With r2SCAN+rVV10, we obtain for the ligand transfer F* + AlCl2(CH3) → Cl* + AlFCl(CH3), which hands Cl to a top Al atom (originally bonded to 2 O and 2 F) on F-covered amorphous Al₂O₃ (7.2 F atoms/nm²) (periodic surface cell, 1.11 nm² in area) (remark: one patch of a glass that a learned potential made; the surface is metastable, as it has a lower form) a Cl-Al separation at the saddle point (bond formed in the reaction) of 2.19 angstrom, an Al-F separation at the saddle point (bond formed in the reaction) of 1.71 angstrom, an aluminum-chlorine distance in the transition-state geometry, for the bond that breaks of 2.91 angstrom, a fluorine-aluminum distance in the transition-state geometry, for the bond that breaks of 1.90 angstrom and a lower-bound estimate of the imaginary harmonic frequency at the transition state of 137 cm-1.